Simulation summary

1. Ga2Se2Te (I41md), S substituting for Se, 1 in 12: MS0 (remark: doubtful: it includes the strain energy of another functional's geometry) substitution energy -0.23 eV
2. Y3Ir2Pd (C2/m, no. 12), Pt_Pd center, 1-in-4 replacement: optB88-vdW (remark: doubtful: it includes the strain energy of another functional's geometry) substitution energy -0.62 eV
3. Zr3Ti3GaSb2 (P-62m, no. 189), Bi_Sb center, 1-in-6 replacement: PET-OMAD-S (machine-learned potential) substitution energy 0.92 eV
4. Ba2SrRuO6 (R-3), S substituting for O, 1 in 18: r2SCAN (remark: not the ground state; doubtful: it includes the strain energy of another functional's geometry) substitution energy 2.36 eV
5. Hg3Te2Cl2 (I2_13, no. 199), I_Te center, 1-in-8 replacement: PBEsol (remark: doubtful) substitution energy 0.56 eV
6. ZrPd2Cu (Pmmn, no. 59), Ti_Zr center, 1-in-8 replacement: MACE-MPA-0 (machine-learned potential) substitution energy 0.49 eV
7. MgY2Zn3 (P-3m1, no. 164), Ti_Y center (site 3 of 3), 1-in-12 replacement: PBEsol substitution energy 0.80 eV
8. Ni3Al8 (C2/m, no. 12), Au_Ni center (next to 12 Al), 1-in-9 replacement: PBEsol substitution energy 0.58 eV
9. TaRuCoZn (F-43m, no. 216), Fe_Ru center, 1-in-8 replacement: HSE06 substitution energy 1.95 eV
10. Sr3InCrO6 (R-3c), Si substituting for In, 1 in 4: r2SCAN (remark: not the ground state) substitution energy 0.59 eV
11. La5In3O (Fmmm, no. 69), Zn_In center (9-fold site), 1-in-12 replacement: r2SCAN substitution energy 0.91 eV
12. Mg2Ni3In3 (P6_3/mcm, no. 193), Cd_In center, 1-in-12 replacement: BLYP (remark: doubtful: it includes the strain energy of another functional's geometry) substitution energy 0.32 eV
13. elpasolite K2NaCuF6, Au_Cu center, 1-in-4 replacement: PBEsol substitution energy 2.51 eV
14. InGa5Al2N8 (P-4m2, no. 115), O_N center (next to 1 Al and 3 Ga), 1-in-16 replacement: HSE06 (remark: doubtful) substitution energy -0.60 eV
15. Ti3Ni4Ge2Si2 (C2/m), Zn substituting for Ni, 1 in 12: OFR2 (remark: doubtful: it includes the strain energy of another functional's geometry) substitution energy 1.54 eV
16. NaAuPbTe2 (P-1, no. 2), Ag_Pb center, 1-in-6 replacement: PBEsol substitution energy 1.34 eV
17. InGaPSb (P3m1, no. 156), Sn_P center, 1-in-9 replacement: optPBE-vdW substitution energy 1.23 eV
18. Hg2SiS4 (I-4, no. 82), Al_Hg center (site 2 of 2), 1-in-10 replacement: r2SCAN substitution energy -1.20 eV
19. Ta8Ge5 (R-3m, no. 166), Al_Ge center (12-fold site), 1-in-10 replacement: PBEsol substitution energy -0.22 eV
20. NaH3N2C2O3 (P2_1/m, no. 11), F_O center (site 1 of 3), 1-in-12 replacement: r2SCAN+D4 substitution energy -0.15 eV
21. La6BiAs3Te2 (P-1, no. 2), K_La center (next to 3 As, 2 Bi and 1 Te), 1-in-18 replacement: r2SCAN substitution energy 2.09 eV
22. NbWSi2C4 (P3m1, no. 156), N_C center (next to 1 Si and 3 W), 1-in-16 replacement: TM (remark: doubtful: it includes the strain energy of another functional's geometry) substitution energy -1.61 eV
23. Hf2TiC3 (P-3m1), B substituting for C (site 3 of 4), 1 in 24: r2SCAN substitution energy 1.54 eV
24. AuAlS2 (Ibam, no. 72), Cd_Al center, 1-in-8 replacement: PET-OMat-S+D3(BJ) (machine-learned potential) substitution energy 1.96 eV